DFT results

Within the RPA on a second structure type (on r2SCAN's orbitals), LiBr (space group F-43m) is found to have a relative energy of the rocksalt phase in the random-phase approximation of -3 meV atom⁻¹.